[PBEsol ΔSCF on HSE06 geometries] (001)Si/SiO2 structure (model no. 3), Si atom (bonded to 1 H at 1.49 Å and 3 Si at 2.32 to 2.33 Å; bonded to the added H; 2.0 Å into the Si from the interface) at a Si vacancy with added H (charge -1; 3.0 Å into the Si from the interface) in a stack (remark: atoms' shifts narrowly missed their lab check; one small model of the interface; atoms move off their sites; the frozen core made Si's shifts 12% too large in test molecules): ΔBE (Si 2p, same atom, with defect minus without) = -0.34 eV, initial-state term of ΔE_B(Si 2p) relative to the same atom in the defect-free model = -0.47 eV, core-hole screening contribution to the Si 2p shift with respect to the same atom in the absence of the defect = 0.13 eV
[PBEsol ΔSCF on HSE06 geometries] Si4O5N2-covered Si(001), Si atom (bonded to 1 O at 1.61 Å, 2 N at 1.74 to 1.76 Å and 1 Cl at 2.04 Å; bonded to the added Cl; 1.8 Å into the amorphous Si4O5N2 from the interface) at a Si dangling bond (backed by two N and one O) with added Cl (charge 0; 2.3 Å into the amorphous Si4O5N2 from the interface) in a stack (remark: atoms' shifts narrowly missed their lab check; one small model of the interface; the frozen core made Si's shifts 12% too large in test molecules): ΔBE (Si 2p, same atom, with defect minus without) = 0.68 eV, initial-state term of ΔE_B(Si 2p) relative to the same atom in the defect-free model = 0.76 eV, core-hole screening contribution to the Si 2p shift with respect to the same atom in the absence of the defect = -0.08 eV
[HSE06 ΔSCF] layer of (100)-oriented o-Hf0.5Zr0.5O2 with an amorphous SiO2 underlayer, Si atom (bonded to 4 O at 1.58 to 1.69 Å; 2.6 Å from the defect's centre; 0.9 Å into the amorphous SiO2 from the interface) at an O vacancy (charge +2; 0.4 Å into the orthorhombic Hf0.5Zr0.5O2 from the interface) in a stack (remark: atoms' shifts narrowly missed their lab check; one small model of the interface; the alloy is an ordered stand-in; the frozen core made Si's shifts 12% too large in test molecules): ΔBE (Si 2p, same atom, with defect minus without) = 0.82 eV
[HSE06 ΔSCF] HfO2 (monoclinic, (001) orientation) on SiO2 (amorphous), Si atom (bonded to 3 O at 1.62 to 1.65 Å and 1 Si at 2.32 Å; 1.3 Å from the defect's centre; 5.2 Å into the amorphous SiO2 from the interface) at an O vacancy (charge 0; 6.2 Å into the amorphous SiO2 from the interface) in a stack (remark: atoms' shifts narrowly missed their lab check; one small model of the interface; the frozen core made Si's shifts 12% too large in test molecules): ΔBE (Si 2p, same atom, with defect minus without) = -0.68 eV
[PBEsol ΔSCF on HSE06 geometries] Si3N4 on the polar faces of Al0.25Ga0.75N, Si atom (bonded to 3 N at 1.73 to 1.77 Å and 1 Si at 2.64 Å; 1.3 Å from the defect's centre; 3.3 Å into the amorphous Si3N4 from the interface at the N face (000-1) of Al0.25Ga0.75N) at an N vacancy (charge -1; 4.0 Å into the amorphous Si3N4 from the interface at the N face (000-1) of Al0.25Ga0.75N) in a stack (remark: atoms' shifts narrowly missed their lab check; one small model of the interface; a bond of the stack has broken; the frozen core made Si's shifts 12% too large in test molecules): silicon 2p binding energy minus its average over the interior of the amorphous Si3N4 lacking the defect = -1.46 eV, ΔE_init(Si 2p) relative to the mean binding energy inside defect-free a-Si3N4 = -1.00 eV, final-state term in ΔE_B(Si 2p), taking the interior mean of the defect-free amorphous Si3N4 as zero = -0.46 eV
[HSE06 ΔSCF] SiO2 on polar 4H-SiC surfaces, Si atom (bonded to 3 C at 1.83 to 1.88 Å and 1 N at 1.90 Å; bonded to the added N; 1.0 Å into the 4H-SiC from the interface at the Si face (0001) of 4H-SiC) at a C dangling bond (backed by three Si, a C adatom over a second-layer C) with N in place of the C (charge +2; 0.1 Å into the 4H-SiC from the interface at the Si face (0001) of 4H-SiC) in a stack (remark: atoms' shifts narrowly missed their lab check; one small model of the interface; the frozen core made Si's shifts 12% too large in test molecules): ΔBE (Si 2p, same atom, with defect minus without) = 2.27 eV
[r²SCAN ΔSCF on HSE06 geometries] Hf0.5Zr0.5O2/SiO2/(001) Si heterostructure, Si atom (bonded to 4 O at 1.62 to 1.75 Å; 2.5 Å from the defect's centre; 1.7 Å into the amorphous SiO2 from the Si/SiO2 interface at the channel's lower face) at an O vacancy (charge +2; 1.7 Å into the amorphous SiO2 from the SiO2/Hf0.5Zr0.5O2 interface nearest the channel's lower face) in a stack (remark: atoms' shifts narrowly missed their lab check; one small model of the interface; a final state kept from drawing electrons into an empty level; the frozen core made Si's shifts 12% too large in test molecules; not converged with the cell's size): ΔBE (Si 2p, same atom, with defect minus without) = 0.76 eV
[HSE06 ΔSCF] amorphous SiO2 on amorphous InGaZnO4 (model 2), Si atom (bonded to 4 O at 1.62 to 1.65 Å; 2.8 Å from the defect's centre; 1.1 Å into the amorphous SiO2 from the interface) at an O vacancy with added H (charge +1; 1.0 Å into the amorphous InGaZnO4 from the interface) in a stack (remark: atoms' shifts narrowly missed their lab check; one small model of the interface; includes a wider rearrangement of the stack; the frozen core made Si's shifts 12% too large in test molecules): ΔBE (Si 2p, same atom, with defect minus without) = 0.85 eV
[PBEsol ΔSCF on HSE06 geometries] a-Al2O3-coated a-SiO2, Si atom (bonded to 4 O at 1.56 to 1.76 Å; 3.8 Å from the defect's centre; 0.3 Å into the amorphous Al2O3 from the interface) at an O vacancy with added 2 H (charge +4; 2.4 Å into the amorphous Al2O3 from the interface) in a stack (remark: atoms' shifts narrowly missed their lab check; one small model of the interface; includes a wider rearrangement of the stack; an unsure alignment; atoms move off their sites; the passivant doesn't stay bonded at the defect; the frozen core made Si's shifts 12% too large in test molecules): ΔBE (Si 2p, same atom, with defect minus without) = 2.34 eV, initial-state term of ΔE_B(Si 2p) relative to the same atom in the defect-free model = 2.38 eV, core-hole screening contribution to the Si 2p shift with respect to the same atom in the absence of the defect = -0.04 eV
[HSE06 ΔSCF on r²SCAN geometries] gallium phosphide, Si atom occupying a Ga lattice site complexed with a N atom occupying a P lattice site, charge -1, atom: Si with 1 N at 1.72 Å, 2 P at 2.41 Å and 1 Ga at 2.48 Å, part of the defect (remark: such values missed their lab check; one k-point can split like atoms by about 0.3 eV; the frozen core may make Si's shifts 10 to 20% too large): Si 2p binding energy minus that of silicon substituting for gallium in charge state +1 = -1.19 eV
[r²SCAN ΔSCF on HSE06 geometries] SiO2-capped Si0.75Ge0.25(110) pseudomorphically strained to silicon, Si atom (bonded to 1 O at 1.64 Å, 1 N at 1.82 Å and 2 Si at 2.43 to 2.47 Å; bonded to the added N; 0.8 Å into the Si0.75Ge0.25 from the interface) at a Si dangling bond (backed by three Si, a centre of the Pb family) with N in place of the Si (charge 0; 1.2 Å into the Si0.75Ge0.25 from the interface) in a stack (remark: atoms' shifts narrowly missed their lab check; one small model of the interface; the frozen core made Si's shifts 12% too large in test molecules): ΔBE (Si 2p, same atom, with defect minus without) = 1.03 eV
[HSE06 ΔSCF on r²SCAN geometries] 4H-SiC [P63mc], vanadium (V, which isn't a vacancy) on Si's site, 4H polytype, charge +1, on the Si site with 4 C at 1.89 to 1.90 Å, atom: Si with 4 C at 1.87 to 1.91 Å, 3.1 Å from the defect (remark: such values missed their lab check; the frozen core may make Si's shifts 10 to 20% too large): ΔE_B(Si 2p) relative to the same site in the perfect lattice = 0.49 eV, Si 2p binding energy minus its site-averaged value in the defect-free lattice = 0.48 eV
[HSE06 ΔSCF] Si3N4 on Si(001), Si atom (bonded to 4 N at 1.69 to 1.79 Å; 2.8 Å from the defect's centre; 3.1 Å into the amorphous Si3N4 from the interface) at interstitial H (charge +1; 4.2 Å into the amorphous Si3N4 from the interface) in a stack (remark: atoms' shifts narrowly missed their lab check; one small model of the interface; the frozen core made Si's shifts 12% too large in test molecules; includes this model's interface dipole): Si 2p XPS chemical shift from the mean binding energy inside the defect-free silicon = 2.82 eV
[PBEsol ΔSCF on HSE06 geometries] SiO2 on the Si3N4 substrate, Si atom (bonded to 4 N at 1.69 to 2.03 Å; 2.9 Å from the defect's centre; 5.2 Å into the amorphous Si3N4 from the other interface) at an N vacancy (charge +1; 5.8 Å into the amorphous Si3N4 from the interface) in a stack (remark: atoms' shifts narrowly missed their lab check; one small model of the interface; atoms move off their sites; a lower structure may be missing; the frozen core made Si's shifts 12% too large in test molecules): silicon 2p binding energy minus its average over the interior of the amorphous Si3N4 lacking the defect = 1.05 eV, ΔE_init(Si 2p) relative to the mean binding energy inside defect-free a-Si3N4 = 1.19 eV, final-state term in ΔE_B(Si 2p), taking the interior mean of the defect-free amorphous Si3N4 as zero = -0.14 eV
[PBEsol ΔSCF on HSE06 geometries] HfO2/SiO2 on Si0.75Ge0.25(001) strained to Si, Si atom (bonded to 1 O at 1.68 Å, 1 N at 1.70 Å, 1 Si at 2.31 Å and 1 Ge at 2.33 Å; bonded to the added N; 0.7 Å into the Si0.75Ge0.25 from the Si0.75Ge0.25/SiO2 interface at the channel's upper face) at a Si dangling bond (backed by one Ge, one O and one Si) with added NH2 (charge 0; 0.3 Å into the amorphous SiO2 from the Si0.75Ge0.25/SiO2 interface at the channel's upper face) in a stack (remark: atoms' shifts narrowly missed their lab check; one small model of the interface; the alloy is an ordered stand-in; the frozen core made Si's shifts 12% too large in test molecules): ΔBE (Si 2p, same atom, with defect minus without) = 0.13 eV, initial-state term of ΔE_B(Si 2p) relative to the same atom in the defect-free model = 0.09 eV, core-hole screening contribution to the Si 2p shift with respect to the same atom in the absence of the defect = 0.04 eV
[r²SCAN ΔSCF on HSE06 geometries] a-ZrO2-coated a-SiO2, Si atom (bonded to 1 H at 1.44 Å and 3 O at 1.60 to 1.64 Å; bonded to the added H; 3.0 Å into the amorphous SiO2 from the interface) at interstitial H (charge -1; 2.5 Å into the amorphous SiO2 from the interface) in a stack (remark: atoms' shifts narrowly missed their lab check; one small model of the interface; the frozen core made Si's shifts 12% too large in test molecules; not converged with the cell's size): silicon 2p binding energy minus its average over the interior of the amorphous SiO2 lacking the defect = -1.06 eV